{"compound": "GB diffusion of N in bcc Ta (along the Σ5(310)[001] STGB)", "method": "DFT (PBEsol)", "remark": "the same calculation in r2SCAN missed its lab check", "interstitial N migration energy along [001] [eV]": 1.31, "interstitial N migration energy along [1-30] [eV]": 1.31}